Relaxed structures from a DFT study of the ligand transfer F* + AlCl3 → Cl* + AlFCl2, which hands Cl to the added Al atom (originally bonded to 5 F) on α-AlF3(01-12) with one added AlF3 unit

They can include metastable forms and reference structures, such as a clean host or a free molecule. Learned potentials proposed many of the starting structures, and made any amorphous part.

A slab (Al50Cl3F147), relaxed in r2SCAN+rVV10 with the first 56 atoms held:
200
Lattice="13.872 0 0 0.5614 13.8607 0 0 0 27.5" pbc="T T F"
F 6.68 0.451 6
F 13.616 0.451 6.001
F 3.353 3.916 6
F 10.285 3.914 6.001
F 6.958 7.379 6.001
F 13.898 7.383 6
F 3.633 10.847 6
F 10.57 10.849 6
F 1.965 0.369 7.363
F 8.901 0.369 7.363
F 3.991 1.794 7.396
F 10.927 1.794 7.397
F 5.574 3.834 7.363
F 12.509 3.834 7.362
F 0.663 5.26 7.395
F 7.6 5.259 7.396
F 2.246 7.3 7.363
F 9.181 7.299 7.362
F 4.272 8.725 7.396
F 11.207 8.725 7.395
F 5.854 10.765 7.363
F 12.791 10.765 7.363
F 0.944 12.19 7.396
F 7.88 12.19 7.396
Al 0.153 0.141 7.579
Al 7.089 0.141 7.579
Al 3.762 3.606 7.579
Al 10.697 3.606 7.58
Al 0.434 7.072 7.579
Al 7.37 7.071 7.579
Al 4.042 10.536 7.579
Al 10.978 10.537 7.579
Al 3.605 0.18 7.966
Al 10.541 0.18 7.967
Al 0.277 3.646 7.966
Al 7.214 3.645 7.967
Al 3.886 7.111 7.966
Al 10.822 7.111 7.965
Al 0.559 10.576 7.966
Al 7.494 10.576 7.966
F 6.93 1.913 8.076
F 13.866 1.913 8.076
F 2.002 3.298 8.083
F 8.938 3.297 8.086
F 3.603 5.378 8.076
F 10.539 5.378 8.075
F 5.611 6.763 8.085
F 12.546 6.763 8.082
F 7.211 8.843 8.075
F 14.147 8.843 8.077
F 2.283 10.227 8.084
F 9.219 10.228 8.083
F 3.883 12.308 8.076
F 10.819 12.308 8.077
F 5.891 13.693 8.084
F 12.827 13.693 8.084
F 4.068 3.348 9.449
F 0.819 6.841 9.401
F 4.415 10.252 9.42
F 11.351 10.279 9.427
F 8.042 13.724 9.418
F 11.006 3.366 9.455
F 7.722 6.819 9.462
F 1.082 13.782 9.463
F 3.293 0.62 9.605
F 10.257 0.597 9.63
F 13.915 4.025 9.61
F 6.976 4.095 9.608
F 3.583 7.528 9.617
F 10.494 7.526 9.61
F 7.18 10.976 9.622
F 14.117 10.957 9.623
F 5.477 0.585 10.849
F 4.563 12.385 10.834
F 7.657 1.998 10.872
F 4.262 5.46 10.891
F 11.202 5.478 10.932
F 5.728 7.518 10.935
F 12.655 7.587 10.862
F 2.402 10.971 10.89
F 9.334 10.998 10.887
F 11.505 12.416 10.906
F 12.41 0.61 10.951
F 0.947 8.937 10.953
F 7.862 8.929 10.957
Al 7.226 0.264 11.134
F 0.71 2.016 11.088
F 2.134 4.061 11.124
F 9.077 4.078 11.09
Al 0.53 7.214 11.12
Al 4.152 10.653 11.135
Al 11.09 10.678 11.146
Al 0.287 0.253 11.225
Al 3.903 3.717 11.209
Al 10.83 3.734 11.223
Al 7.471 7.186 11.219
Al 3.758 0.253 11.304
Al 7.34 3.724 11.326
Al 0.376 3.771 11.347
Al 10.943 7.223 11.336
Al 10.694 0.283 11.385
F 13.942 5.54 11.436
Al 4.006 7.189 11.352
Al 0.686 10.663 11.378
Al 7.623 10.665 11.364
F 5.623 3.313 11.458
F 12.532 3.331 11.471
F 3.507 2 11.649
F 7.064 5.47 11.634
F 2.247 6.859 11.583
F 9.199 6.868 11.617
F 3.759 8.959 11.617
F 10.673 8.987 11.6
F 12.801 10.336 11.631
F 5.865 10.351 11.623
F 7.377 12.434 11.615
F 14.306 12.4 11.586
F 2.587 13.76 11.595
F 9.494 13.796 11.625
F 10.402 2.033 11.654
F 6.897 0.73 12.885
F 14.108 7.507 12.908
F 3.84 11.132 12.878
F 10.784 11.158 12.884
F 13.886 0.495 12.982
F 10.83 4.123 13.025
F 3.947 4.158 12.965
F 11.352 6.99 13.037
F 7.195 7.559 12.989
F 4.787 13.752 12.996
F 11.067 0.039 13.119
F 7.498 3.401 13.075
F 0.376 3.914 13.103
F 4.374 6.916 13.064
F 1.063 10.421 13.115
F 8.002 10.406 13.086
F 2.195 0.645 14.253
F 4.345 2.038 14.33
F 2.344 7.515 14.337
F 9.047 0.638 14.433
F 9.301 7.616 14.371
F 4.514 9.042 14.403
F 11.481 9.103 14.353
F 5.976 11.029 14.443
F 8.151 12.514 14.403
Al 7.319 0.37 14.524
F 2.223 3.41 14.454
F 7.79 5.505 14.48
Al 4.242 10.773 14.521
Al 11.188 10.828 14.532
F 12.938 11.046 14.492
F 11.246 2.157 14.591
Al 0.623 7.318 14.585
F 1.277 12.508 14.595
Al 3.91 0.33 14.73
Al 0.429 0.394 14.737
F 13.918 2.132 14.689
Al 3.952 3.775 14.723
Al 7.582 7.291 14.721
F 9.2 3.467 14.839
Al 7.46 3.763 14.836
Al 10.923 3.888 14.806
Al 11.05 7.384 14.841
Al 0.533 3.811 14.888
F 5.715 4.045 14.887
Al 4.098 7.278 14.879
Al 7.756 10.765 14.917
Al 10.834 0.397 14.971
F 0.92 5.59 14.996
F 10.631 5.623 14.989
Al 0.828 10.78 14.983
F 5.669 0.046 15.12
F 12.668 4.194 15.128
F 3.718 5.494 15.092
F 5.872 6.97 15.101
F 12.838 7.008 15.051
F 0.513 8.961 15.15
F 7.385 9.008 15.132
F 2.639 10.453 15.14
F 9.562 10.466 15.105
F 4.114 12.457 15.12
F 11.04 12.458 15.146
F 12.606 0.067 15.195
F 7.156 2.001 15.195
F 1.061 0.812 16.416
F 3.498 0.833 16.392
F 3.565 3.253 16.426
F 10.882 7.8 16.448
F 3.747 7.705 16.452
F 7.484 11.234 16.493
F 10.432 0.75 16.551
F 1.048 3.37 16.565
F 7.569 4.043 16.625
F 0.54 11.083 16.59
Al 2.277 2.057 16.991
Cl 8.145 6.92 17.085
Cl 10.583 4 17.303
Al 8.631 4.892 17.737
F 2.328 2.024 18.618
Cl 8.119 4.595 19.712

A slab (Al50Cl3F147), relaxed in r2SCAN+rVV10 with the first 56 atoms held:
200
Lattice="13.872 0 0 0.5614 13.8607 0 0 0 27.5" pbc="T T F"
F 6.68 0.451 6
F 13.616 0.451 6.001
F 3.353 3.916 6
F 10.285 3.914 6.001
F 6.958 7.379 6.001
F 13.898 7.383 6
F 3.633 10.847 6
F 10.57 10.849 6
F 1.965 0.369 7.363
F 8.901 0.369 7.363
F 3.991 1.794 7.396
F 10.927 1.794 7.397
F 5.574 3.834 7.363
F 12.509 3.834 7.362
F 0.663 5.26 7.395
F 7.6 5.259 7.396
F 2.246 7.3 7.363
F 9.181 7.299 7.362
F 4.272 8.725 7.396
F 11.207 8.725 7.395
F 5.854 10.765 7.363
F 12.791 10.765 7.363
F 0.944 12.19 7.396
F 7.88 12.19 7.396
Al 0.153 0.141 7.579
Al 7.089 0.141 7.579
Al 3.762 3.606 7.579
Al 10.697 3.606 7.58
Al 0.434 7.072 7.579
Al 7.37 7.071 7.579
Al 4.042 10.536 7.579
Al 10.978 10.537 7.579
Al 3.605 0.18 7.966
Al 10.541 0.18 7.967
Al 0.277 3.646 7.966
Al 7.214 3.645 7.967
Al 3.886 7.111 7.966
Al 10.822 7.111 7.965
Al 0.559 10.576 7.966
Al 7.494 10.576 7.966
F 6.93 1.913 8.076
F 13.866 1.913 8.076
F 2.002 3.298 8.083
F 8.938 3.297 8.086
F 3.603 5.378 8.076
F 10.539 5.378 8.075
F 5.611 6.763 8.085
F 12.546 6.763 8.082
F 7.211 8.843 8.075
F 14.147 8.843 8.077
F 2.283 10.227 8.084
F 9.219 10.228 8.083
F 3.883 12.308 8.076
F 10.819 12.308 8.077
F 5.891 13.693 8.084
F 12.827 13.693 8.084
F 11.036 3.353 9.425
F 0.813 6.847 9.406
F 7.742 6.8 9.421
F 4.416 10.252 9.421
F 11.353 10.271 9.428
F 4.089 3.351 9.456
F 8.024 13.75 9.463
F 1.082 13.782 9.457
F 3.311 0.623 9.604
F 10.254 0.6 9.624
F 6.951 4.046 9.628
F 13.88 4.019 9.609
F 3.559 7.532 9.612
F 10.496 7.542 9.61
F 7.171 11.002 9.61
F 14.125 10.951 9.627
F 4.569 12.384 10.836
F 5.488 0.592 10.912
F 12.408 0.614 10.933
F 4.26 5.47 10.876
F 11.195 5.495 10.891
F 5.719 7.521 10.865
F 12.652 7.595 10.883
F 7.87 8.936 10.874
F 2.412 10.974 10.908
F 9.339 10.989 10.887
F 11.513 12.407 10.888
F 7.646 1.998 10.98
F 9.069 4.088 10.973
F 0.949 8.937 10.968
F 0.683 2.026 11.087
F 2.116 4.061 11.072
Al 0.53 7.216 11.129
Al 7.466 7.195 11.134
Al 4.161 10.655 11.139
Al 11.099 10.679 11.145
Al 0.283 0.256 11.218
Al 7.231 0.263 11.227
Al 3.899 3.728 11.212
Al 10.805 3.741 11.156
Al 3.761 0.261 11.304
Al 0.365 3.779 11.346
Al 4.003 7.19 11.341
Al 10.94 7.227 11.341
Al 7.623 10.664 11.324
Al 10.694 0.281 11.369
Al 7.353 3.733 11.39
F 13.934 5.546 11.43
Al 0.693 10.666 11.382
F 12.503 3.374 11.508
F 3.502 2.012 11.635
F 10.403 2.043 11.631
F 5.626 3.364 11.563
F 7.075 5.506 11.615
F 2.244 6.862 11.597
F 9.184 6.893 11.609
F 3.765 8.958 11.611
F 10.677 8.989 11.617
F 5.878 10.33 11.611
F 12.806 10.335 11.638
F 7.383 12.405 11.639
F 14.303 12.4 11.58
F 2.583 13.767 11.573
F 9.515 13.772 11.623
F 3.824 4.203 12.939
F 10.681 4.214 12.934
F 14.09 7.493 12.927
F 7.135 7.663 12.876
F 3.898 11.112 12.895
F 10.779 11.155 12.888
F 13.885 0.495 12.967
F 6.97 0.625 13.005
F 4.76 13.753 12.982
F 7.696 3.525 13.123
F 0.371 3.933 13.106
F 4.392 6.932 13.058
F 11.326 6.972 13.06
F 7.98 10.343 13.064
F 1.088 10.422 13.115
F 11.643 13.853 13.087
F 2.18 0.672 14.221
F 4.317 2.063 14.292
F 9.276 7.611 14.341
F 9.085 0.596 14.438
F 11.238 2.17 14.357
F 2.331 7.504 14.358
F 4.516 9.05 14.386
F 11.473 9.103 14.409
F 12.954 11.054 14.436
F 2.21 3.433 14.481
F 7.863 5.606 14.48
Al 7.542 7.317 14.519
Al 11.216 10.841 14.531
F 8.103 12.438 14.474
Al 10.91 3.879 14.623
F 5.711 4.105 14.64
Al 0.603 7.324 14.606
Al 4.231 10.779 14.562
F 5.999 10.988 14.631
F 1.298 12.511 14.587
Al 0.44 0.401 14.724
Al 3.892 0.359 14.703
F 13.908 2.135 14.67
Al 3.968 3.797 14.698
Al 7.35 0.364 14.758
Al 7.794 10.712 14.835
Al 10.856 0.42 14.912
Al 0.519 3.806 14.897
Al 4.099 7.283 14.879
Al 11.019 7.363 14.878
Al 7.473 3.85 14.991
F 0.861 5.595 15.015
Al 0.832 10.794 14.976
F 5.605 0.04 15.085
F 12.618 0.058 15.137
F 7.145 2.08 15.116
F 9.29 3.517 15.117
F 12.611 4.134 15.134
F 3.728 5.519 15.099
F 10.683 5.575 15.078
F 5.913 7.009 15.096
F 12.809 7.049 15.112
F 0.507 8.974 15.147
F 9.567 10.467 15.087
F 4.07 12.474 15.058
F 7.44 8.967 15.165
F 2.633 10.442 15.17
F 11.064 12.459 15.182
F 1.06 0.829 16.398
F 3.48 0.861 16.359
F 3.579 3.278 16.408
F 3.787 7.749 16.446
F 10.609 0.935 16.477
F 10.681 7.783 16.454
F 1.027 3.379 16.572
F 7.341 4.265 16.597
F 7.643 11.015 16.583
F 0.488 11.1 16.571
Al 2.288 2.083 16.979
Cl 7.734 0.05 17.094
Al 7.321 12.114 17.936
Cl 5.226 12.179 17.964
F 2.329 2.041 18.604
Cl 8.382 11.481 19.594

A slab (Al50Cl3F147), relaxed in r2SCAN+rVV10 with the first 56 atoms held:
200
Lattice="13.872 0 0 0.5614 13.8607 0 0 0 27.5" pbc="T T F"
F 6.68 0.451 6
F 13.616 0.451 6.001
F 3.353 3.916 6
F 10.285 3.914 6.001
F 6.958 7.379 6.001
F 13.898 7.383 6
F 3.633 10.847 6
F 10.57 10.849 6
F 1.965 0.369 7.363
F 8.901 0.369 7.363
F 3.991 1.794 7.396
F 10.927 1.794 7.397
F 5.574 3.834 7.363
F 12.509 3.834 7.362
F 0.663 5.26 7.395
F 7.6 5.259 7.396
F 2.246 7.3 7.363
F 9.181 7.299 7.362
F 4.272 8.725 7.396
F 11.207 8.725 7.395
F 5.854 10.765 7.363
F 12.791 10.765 7.363
F 0.944 12.19 7.396
F 7.88 12.19 7.396
Al 0.153 0.141 7.579
Al 7.089 0.141 7.579
Al 3.762 3.606 7.579
Al 10.697 3.606 7.58
Al 0.434 7.072 7.579
Al 7.37 7.071 7.579
Al 4.042 10.536 7.579
Al 10.978 10.537 7.579
Al 3.605 0.18 7.966
Al 10.541 0.18 7.967
Al 0.277 3.646 7.966
Al 7.214 3.645 7.967
Al 3.886 7.111 7.966
Al 10.822 7.111 7.965
Al 0.559 10.576 7.966
Al 7.494 10.576 7.966
F 6.93 1.913 8.076
F 13.866 1.913 8.076
F 2.002 3.298 8.083
F 8.938 3.297 8.086
F 3.603 5.378 8.076
F 10.539 5.378 8.075
F 5.611 6.763 8.085
F 12.546 6.763 8.082
F 7.211 8.843 8.075
F 14.147 8.843 8.077
F 2.283 10.227 8.084
F 9.219 10.228 8.083
F 3.883 12.308 8.076
F 10.819 12.308 8.077
F 5.891 13.693 8.084
F 12.827 13.693 8.084
F 4.095 3.334 9.449
F 11.036 3.359 9.432
F 7.753 6.8 9.424
F 0.803 6.88 9.437
F 4.399 10.259 9.447
F 11.341 10.281 9.431
F 8.037 13.734 9.425
F 1.08 13.804 9.452
F 3.288 0.605 9.606
F 10.242 0.609 9.622
F 13.87 3.991 9.61
F 6.947 4.064 9.625
F 3.556 7.54 9.602
F 10.528 7.537 9.621
F 14.118 10.924 9.619
F 7.182 10.99 9.619
F 5.464 0.581 10.846
F 4.276 5.45 10.85
F 12.391 0.647 10.939
F 7.639 2.007 10.912
F 11.204 5.5 10.91
F 5.731 7.507 10.852
F 7.881 8.937 10.9
F 2.407 10.967 10.932
F 9.328 11.004 10.894
F 4.552 12.37 10.879
F 11.486 12.427 10.895
F 9.069 4.096 10.978
F 12.672 7.606 10.97
Al 7.21 0.269 11.144
F 0.682 2.024 11.114
F 2.122 4.048 11.056
Al 7.481 7.196 11.138
F 0.946 8.932 11.072
Al 0.268 0.266 11.216
Al 3.9 3.712 11.197
Al 10.809 3.751 11.163
Al 0.545 7.201 11.204
Al 4.154 10.639 11.197
Al 11.079 10.689 11.15
Al 3.746 0.243 11.307
Al 0.365 3.776 11.346
Al 4.014 7.174 11.298
Al 10.677 0.298 11.369
Al 7.356 3.733 11.381
F 13.927 5.526 11.398
Al 10.953 7.236 11.367
Al 0.669 10.688 11.358
Al 7.62 10.668 11.363
F 12.5 3.372 11.53
F 14.255 12.429 11.494
F 3.509 1.999 11.635
F 10.385 2.057 11.635
F 5.631 3.354 11.562
F 7.083 5.5 11.628
F 2.277 6.828 11.589
F 9.195 6.887 11.618
F 3.774 8.923 11.629
F 10.663 8.994 11.624
F 5.882 10.317 11.612
F 12.781 10.352 11.62
F 7.372 12.433 11.624
F 2.567 13.768 11.588
F 9.482 13.807 11.622
F 6.869 0.728 12.891
F 3.823 4.182 12.93
F 10.668 4.222 12.946
F 7.137 7.651 12.879
F 10.762 11.166 12.891
F 13.865 0.459 12.981
F 4.419 6.869 13.014
F 0.337 7.315 13.033
F 3.924 11.029 12.97
F 4.77 13.746 12.992
F 11.053 0.021 13.093
F 7.695 3.478 13.127
F 0.399 3.943 13.102
F 11.335 6.983 13.09
F 7.98 10.398 13.1
F 1.006 10.611 13.07
F 2.17 0.658 14.238
F 4.326 2.022 14.291
F 9.027 0.647 14.393
F 11.217 2.186 14.39
F 9.3 7.617 14.351
F 11.461 9.134 14.437
Al 7.293 0.405 14.538
F 2.22 3.391 14.481
F 7.88 5.598 14.476
Al 7.581 7.328 14.517
F 2.413 7.527 14.501
F 4.511 8.942 14.48
Al 11.147 10.868 14.55
F 5.966 10.969 14.505
F 12.877 11.168 14.5
F 8.108 12.529 14.458
Al 10.909 3.903 14.634
F 5.719 4.053 14.616
Al 3.883 0.32 14.716
Al 0.411 0.42 14.739
F 13.901 2.148 14.656
Al 3.973 3.743 14.676
Al 4.223 10.718 14.713
F 1.255 12.544 14.701
Al 4.171 7.191 14.764
Al 0.643 7.343 14.797
F 14.216 9.06 14.805
Al 10.808 0.438 14.915
Al 0.527 3.815 14.889
Al 11.044 7.387 14.906
Al 0.758 10.815 14.91
Al 7.482 3.839 14.994
F 0.9 5.563 15.034
F 2.516 10.362 14.95
Al 7.729 10.769 14.95
F 5.639 0.063 15.127
F 9.284 3.528 15.135
F 12.616 4.144 15.124
F 3.752 5.481 15.082
F 10.68 5.586 15.107
F 5.935 6.94 15.069
F 9.528 10.488 15.115
F 4.06 12.468 15.096
F 12.574 0.111 15.174
F 7.168 2.027 15.197
F 12.809 7.037 15.173
F 7.415 8.948 15.172
F 10.975 12.508 15.168
F 3.48 0.843 16.376
F 1.046 0.853 16.41
F 3.598 3.264 16.399
F 10.462 0.925 16.472
F 4.018 7.473 16.542
F 10.685 7.794 16.481
F 7.476 11.177 16.544
F 1.039 3.381 16.569
F 7.295 4.263 16.591
F 0.563 10.921 16.566
Al 2.289 2.084 16.975
Cl 1.166 7.787 17.207
Cl 4.23 10.348 17.157
Al 3.193 8.483 17.703
F 2.345 2.055 18.602
Cl 3.572 8.074 19.687

A slab (Al50Cl3F147), relaxed in r2SCAN+rVV10 with the first 56 atoms held:
200
Lattice="13.872 0 0 0.5614 13.8607 0 0 0 27.5" pbc="T T F"
F 6.68 0.451 6
F 13.616 0.451 6.001
F 3.353 3.916 6
F 10.285 3.914 6.001
F 6.958 7.379 6.001
F 13.898 7.383 6
F 3.633 10.847 6
F 10.57 10.849 6
F 1.965 0.369 7.363
F 8.901 0.369 7.363
F 3.991 1.794 7.396
F 10.927 1.794 7.397
F 5.574 3.834 7.363
F 12.509 3.834 7.362
F 0.663 5.26 7.395
F 7.6 5.259 7.396
F 2.246 7.3 7.363
F 9.181 7.299 7.362
F 4.272 8.725 7.396
F 11.207 8.725 7.395
F 5.854 10.765 7.363
F 12.791 10.765 7.363
F 0.944 12.19 7.396
F 7.88 12.19 7.396
Al 0.153 0.141 7.579
Al 7.089 0.141 7.579
Al 3.762 3.606 7.579
Al 10.697 3.606 7.58
Al 0.434 7.072 7.579
Al 7.37 7.071 7.579
Al 4.042 10.536 7.579
Al 10.978 10.537 7.579
Al 3.605 0.18 7.966
Al 10.541 0.18 7.967
Al 0.277 3.646 7.966
Al 7.214 3.645 7.967
Al 3.886 7.111 7.966
Al 10.822 7.111 7.965
Al 0.559 10.576 7.966
Al 7.494 10.576 7.966
F 6.93 1.913 8.076
F 13.866 1.913 8.076
F 2.002 3.298 8.083
F 8.938 3.297 8.086
F 3.603 5.378 8.076
F 10.539 5.378 8.075
F 5.611 6.763 8.085
F 12.546 6.763 8.082
F 7.211 8.843 8.075
F 14.147 8.843 8.077
F 2.283 10.227 8.084
F 9.219 10.228 8.083
F 3.883 12.308 8.076
F 10.819 12.308 8.077
F 5.891 13.693 8.084
F 12.827 13.693 8.084
F 4.098 3.344 9.442
F 0.809 6.844 9.408
F 7.742 6.811 9.427
F 4.418 10.253 9.419
F 11.349 10.271 9.43
F 8.044 13.732 9.424
F 11.016 3.369 9.47
F 1.082 13.771 9.456
F 3.296 0.618 9.604
F 10.244 0.611 9.619
F 13.865 4.028 9.601
F 6.975 4.074 9.622
F 3.559 7.533 9.612
F 10.505 7.52 9.62
F 7.182 10.999 9.618
F 14.117 10.953 9.625
F 4.566 12.387 10.832
F 5.481 0.594 10.859
F 12.408 0.603 10.936
F 7.652 2.008 10.899
F 4.265 5.469 10.875
F 5.719 7.527 10.865
F 12.65 7.583 10.896
F 7.868 8.949 10.894
F 2.404 10.969 10.889
F 9.34 11.003 10.896
F 11.501 12.41 10.878
F 0.698 2.009 11.049
F 2.131 4.055 11.01
F 11.198 5.484 10.957
F 0.943 8.934 10.964
Al 7.228 0.277 11.142
F 9.081 4.083 11.067
Al 0.528 7.208 11.133
Al 7.465 7.204 11.145
Al 4.155 10.656 11.134
Al 11.093 10.674 11.148
Al 0.29 0.251 11.215
Al 3.899 3.724 11.196
Al 10.826 3.738 11.246
Al 3.762 0.257 11.304
Al 10.69 0.28 11.341
Al 0.385 3.767 11.32
Al 4.006 7.19 11.341
Al 7.347 3.74 11.376
F 13.947 5.534 11.445
Al 10.938 7.22 11.364
Al 0.689 10.662 11.377
Al 7.624 10.676 11.356
F 5.621 3.349 11.517
F 12.534 3.35 11.523
F 3.505 2.003 11.636
F 7.068 5.509 11.617
F 2.248 6.861 11.594
F 9.179 6.898 11.618
F 3.766 8.961 11.613
F 10.676 8.988 11.62
F 12.802 10.34 11.634
F 5.871 10.352 11.62
F 7.382 12.441 11.621
F 14.306 12.4 11.584
F 2.588 13.759 11.589
F 9.502 13.795 11.62
F 10.416 2.021 11.663
F 6.938 0.734 12.901
F 3.828 4.177 12.932
F 14.093 7.5 12.924
F 7.134 7.675 12.882
F 3.845 11.133 12.877
F 10.795 11.165 12.895
F 13.884 0.502 12.971
F 10.768 4.135 13.043
F 4.8 13.747 12.989
F 7.583 3.467 13.109
F 0.51 3.867 13.057
F 4.4 6.929 13.054
F 11.309 6.97 13.084
F 1.069 10.425 13.116
F 8.003 10.404 13.086
F 11.621 13.82 13.073
F 2.206 0.639 14.218
F 4.355 2.039 14.299
F 2.342 7.524 14.33
F 11.226 2.087 14.449
F 7.816 5.615 14.437
F 9.271 7.603 14.406
F 4.513 9.049 14.394
F 11.462 9.089 14.397
F 5.982 11.021 14.448
F 8.15 12.538 14.413
F 2.245 3.361 14.495
Al 7.531 7.344 14.533
Al 4.243 10.781 14.522
Al 11.195 10.814 14.541
F 12.937 11.045 14.476
Al 7.31 0.407 14.555
F 9.082 0.61 14.569
Al 0.618 7.319 14.598
F 1.28 12.514 14.585
Al 3.918 0.345 14.72
Al 0.465 0.406 14.724
F 13.906 2.13 14.683
Al 3.973 3.782 14.698
F 5.706 4.079 14.67
Al 10.884 0.364 14.835
Al 10.931 3.854 14.826
F 9.211 3.481 14.929
Al 0.559 3.806 14.856
F 12.701 4.213 14.93
Al 4.096 7.28 14.877
Al 11.026 7.345 14.908
Al 7.757 10.783 14.921
Al 7.465 3.859 14.966
F 0.93 5.591 14.968
Al 0.834 10.784 14.978
F 5.666 0.048 15.127
F 3.724 5.507 15.077
F 10.665 5.585 15.136
F 5.9 7.017 15.111
F 12.833 7.033 15.11
F 2.641 10.463 15.147
F 9.564 10.505 15.109
F 4.121 12.465 15.112
F 12.617 0.061 15.17
F 7.16 2.021 15.197
F 0.519 8.971 15.151
F 7.417 8.995 15.152
F 11.076 12.473 15.186
F 1.088 0.83 16.391
F 3.501 0.856 16.369
F 3.606 3.274 16.416
F 3.747 7.724 16.443
F 10.762 7.82 16.482
F 7.486 11.236 16.498
F 10.622 0.809 16.555
F 1.047 3.39 16.552
F 11.026 3.418 16.605
F 7.387 4.268 16.575
F 0.513 11.103 16.577
Al 2.302 2.098 17.006
Al 10.797 2.108 17.759
Cl 12.618 1.832 18.712
Cl 8.967 2.245 18.71
Cl 2.398 2.028 19.067
